Computed values

We ran PET-OMat-S (machine-learned potential) on Cu₂SSe₃SnZn in P1, no. 1 and found that its formation energy is -0.41 eV/atom.
When C substituting for O (site 1 of 3) in BaTiO3 in Pmm2 (under +1.5% of biaxial strain in the (100) plane, 16.7% C) is calculated with HSEsol, the total spin moment m_s of the cell is 1.998 Bohr magnetons and the largest local spin magnetic moment μ_spin is 0.766 Bohr magnetons.
When AgCu₂Sn(100) surface in P2₁/m, no. 11 (10.0 Å film) is calculated with PBE+D3(BJ), the D(E) averaged from about 0.2 eV below to about 0.2 eV above E_F is 0.349 states/eV per atom.
When CoO₃Sn in R3c, no. 161 is calculated with DFT (PBE) (remark: not the ground state; doubtful: the average over energy may be far from the value at the Fermi level itself, and can even change the other way), the D(E) averaged from about 0.4 eV below to about 0.4 eV above E_F is 0.338 states/eV per atom and the electron spin polarization in an energy window around E_F is -91.01 %.
We ran DFT-LDA on a two-dimensional crystal of Bi₂Sb₄Te₉ in C2/m, no. 12 (1 layer) and found that its electron affinity (EA) is 4.29 eV.
When a thin film exposing the (001) face of Ge₂HfSi₄Ta₂ (about 13 Å thick (on the ordered crystal's own axes)) is calculated with DFT-LDA, the WF is 4.49 eV.
We ran DFT (PBEsol) on the (010) surface of FeCoNi in Imm2 (8.8 Å film) and found that its WF is 4.77 eV.
When AuNiSn₈ in C222, no. 21 is calculated with DFT-LDA, the bulk modulus K is 70 GPa.